Calculated properties

| Crystal | Space group | Case | Method | Remark | Result |
|---|---|---|---|---|---|
| orthorhombic Sc2AlN3 | Pmmn | Ga on the Sc site (site 2 of 2), 1-in-16 replacement | r²SCAN | - | calculated widest gap near the Fermi level 0.938 eV; calculated gap between filled and empty levels 0.938 eV |
| TaNbCu3Al3 | P4mm | Co substituting for Cu (next to 2 Al, 6 Cu, 2 Nb and 2 Ta), 1 in 12 | WC | - | density of states within about 0.4 eV of the Fermi level 0.588 states/eV per atom |
| triclinic SnGeS2SeTe | P1 | - | rev-vdW-DF2 | - | formation energy -0.22 eV/atom |
| rhombohedral AgNCO | R-3 | - | DD-RSH-CAM | - | calculated widest gap near the Fermi level 6.098 eV; calculated gap between filled and empty levels 6.098 eV |
| monoclinic K2NaInBr4 | P2/m | neutral interstitial O, 32-atom supercell, elemental reference states | r2SCAN+D3(BJ) | - | formation energy -0.59 eV |
| tetragonal K2BeGeTe4 | I-4 | neutral vacancy on the Ge sublattice, 32 atoms/cell | r²SCAN | - | calculated widest gap near the Fermi level 1.132 eV; calculated gap between filled and empty levels 1.132 eV |
| orthorhombic Mg2ZnS2Se(110) surface | Cmc2_1 | 18.0 Å thick film | vdW-DF-cx | doubtful: it includes the strain energy of another functional's geometry | surface energy 0.62 J/m2 |
| MgV5Ru6 | Immm | (001) surface, 18.9 Å film | MACE-MPA-0 (machine-learned potential) | - | surface energy 2.56 J/m2 |
| cubic VMnRuZn(110) surface | F-43m | 4.2 Å thick film | PBEsol+DMFT | - | largest lasting moment of a d shell in the paramagnet 3.455 μB; largest instantaneous moment of a d shell 3.619 μB |
| triclinic PtTeSeS3 | P1 | - | r2SCAN+D3(BJ) | - | volume 22.8 Å³/atom |
| CmAs | - | (001) film, thickness ≈ 12 Å, Y substituted for the outermost Cm | GGA-PBEsol | - | density of states within about 0.2 eV of the Fermi level 0.115 states/eV per atom; largest spin moment on one atom 6.651 μB |
| monoclinic CaP2O4H4 | C2/c | N on the O site (2-fold site), 1-in-16 replacement | r2SCAN+D3(BJ) | - | lattice constant a 14.90 Å; lattice constant b 5.696 Å; lattice constant c 6.482 Å; mean distance from the doped site to its nearest neighbour 1.596 Å; change in volume per atom 0.204 % |
| Ga2SeS | - | sheet | vdW-DF-cx | doubtful | hole mass (harmonic mean over directions) 2.977 m_e |
| trigonal Ba3NiSb2O9 | P-3m1 | neutral Ni antisite on the Sb site, 30 atoms/cell | GGA-PBEsol | doubtful: the moment doesn't fit the electron count, so bands are partly filled on this k-mesh | density of states within about 0.4 eV of the Fermi level 0.493 states/eV per atom; spin polarisation near the Fermi level -50.12 %; net spin moment of the cell 4.886 μB; largest spin moment on one atom 1.650 μB |
| tetragonal LaMnFeSi2 | I-4m2 | - | GGA-PBEsol | - | density of states within about 0.4 eV of the Fermi level 0.765 states/eV per atom; spin polarisation near the Fermi level -27.89 %; largest spin moment on one atom 2.136 μB |
| hexagonal Hf2Se(10-10) surface | P6_3/mmc | 11.8 Å thick film | HSE | - | density of states within about 0.2 eV of the Fermi level 0.547 states/eV per atom |